MgZn2(AsO4)2 (space group P21/c, #14)
functional: r²SCAN
B_0: 75 GPa

Ca6ZrO8 (space group Fm-3m), (211) surface
functional: the study of adsorption in HSE06 (starting from r2SCAN's structures)
adsorption energy E_ads of H2O calculated with the HSE06 hybrid functional: -1.05 eV
adsorption energy E_ads of NH3 calculated with the HSE06 hybrid functional: -1.16 eV
HSE06 adsorption energy difference (H2O minus NH3): 0.11 eV

Nd3Ru2Ga3 (space group Cmcm, #63)
functional: r²SCAN
remark: 4f moments left out
net spin moment: 0.00 μ_B/atom

InSiTe3 (space group P-31m, #162), scheme: MBD-FI, parts: layers
functional: HSE06+MBD-FI (on r2SCAN+rVV10's structures)
HSE06+MBD-FI exfoliation energy: 14.3 meV Å⁻²

Sn3WO6 (space group R-3)
functional: r²SCAN
ρ_calc: 7.13 g/cm^3
energy relative to competing phases: 125 meV per atom
cohesive energy: 5.13 eV/atom

BiAlTeO6 (space group P312, #149)
functional: HSE
calculated VBM–CBM gap: 3.99 eV

(112)-oriented Gd2Sb surface (space group I4/mmm, #139)
functional: r2SCAN+rVV10
surface energy σ: 0.95 J/m^2

YPd2Si2 (space group I4/mmm, #139)
functional: r²SCAN
ΔH_f: -0.98 eV/atom

Pd7InGe2 (space group I4/mmm)
functional: r²SCAN
ρ_calc: 10.31 g/cm^3
energy relative to competing phases: 15 meV per atom
cohesive energy: 4.39 eV/atom
D(E_F): 0.30 per eV per atom

WMo (space group Fd-3m)
functional: r²SCAN
calculated VBM–CBM gap: 0.00 eV

Ca2PtIrO6 (space group P21/c, #14)
functional: r²SCAN
net spin moment: 0.00 μ_B/atom

(01-12)-oriented Li8Pb3 surface (space group R-3m, #166)
functional: r²SCAN
work function: 3.05 eV

YInTe2 (space group R-3m, #166)
functional: r2SCANh
calculated VBM–CBM gap: 0.62 eV

VNi2Ir (space group P4/mmm, #123)
functional: GGA-PBEsol
calculated VBM–CBM gap: 0.00 eV

PrSbO4 (space group P21/c, #14)
functional: r²SCAN
ΔH_f: -2.53 eV/atom

UZrC2 (space group R-3m, #166)
functional: DFT-LDA
G-modulus: 118 GPa
E: 302 GPa

(101)-oriented CrB-type ScSi surface
functional: r²SCAN
work function: 4.06 eV

Tl3UF7 (space group Cm)
functional: r2SCAN+rVV10
remark: the magnetic order is undecided
net spin moment: 0.18 μ_B/atom

pseudowollastonite-type SrGeO3, point defect Cl_i
functional: the study of a defect (r2SCAN, against HSE06's band edges, with one trapped carrier's self-interaction removed)
defect formation energy at mid-gap under the most favorable growth conditions: 1.18 eV
formation energy of the interstitial with the Fermi level at midgap, referenced to the pure element: -0.15 eV

(110)-oriented LiNb2O5 surface (space group Cmmm, #65)
functional: r²SCAN
surface energy σ: 0.52 J/m^2

Ta2VC3 (space group P-3m1, #164)
functional: r²SCAN
surface energy weighted by Wulff facet area fractions: 1.539 J/m^2
percentage of total facet area from the dominant form in the equilibrium morphology: 100 %
flatness of the equilibrium crystal shape: 1.01
elongation of the Wulff polyhedron: 1
ECS sphericity: 0.81
energy of formation of a 5 nm nanocrystal: -0.463 eV/atom

K2Bi8Se13 (space group C2/m, #12)
functional: HSE
calculated smallest valence-to-conduction band separation at the same k-point: 1.47 eV
calculated electronic band gap E_g with SOC included: 0.69 eV
observed: K2Bi8Se13 (β, P21/m): band gap = 0.59 eV (298 K)

V5C2 (space group P-1, #2), spin-restricted
functional: r²SCAN
V/N: 11.3 Å³ per atom

(001)-oriented MnFeB surface (space group C2/m, #12)
functional: r²SCAN
work function: 3.87 eV

RbUBr6 (space group R-3, #148)
functional: r2SCAN+rVV10
G-modulus: 6 GPa
E: 17 GPa

K4Zr5O12 (space group P-3m1, #164)
functional: an optimally tuned hybrid (PBE-based)
tuned short-range exact-exchange mixing parameter: 26.1 %
mean-square spread of the Wannier orbital chosen for optimal tuning: 1.22 Å²

Ca2Fe2O7 (space group Fd-3m, #227)
functional: r²SCAN
B_0: 164 GPa

Co2Ni5 (space group C2/c, #15)
functional: r2SCAN+rVV10
B_0: 230 GPa

half-Heusler HfCoSb (space group F-43m, #216), spin-restricted
functional: r²SCAN
ΔH_f: -0.69 eV/atom

(11-21)-oriented NbAl2 surface (space group P63/mmc, #194)
functional: r²SCAN
surface energy σ: 1.57 J/m^2

(10-12)-oriented MAX-phase Ti2GaN surface
functional: r²SCAN
surface energy σ: 2.15 J/m^2

Tl2S (space group R-3m, #166), spin-restricted
functional: r2SCAN+rVV10
ρ_calc: 8.14 g/cm^3
cohesive energy: 3.00 eV/atom
D(E_F): 0.044 per eV per atom
observed: Tl2S (R-3): cohesive energy = 2.52 eV per atom (heats of formation); Tl2S (carlinite, R-3): density = 8.1 g/cm³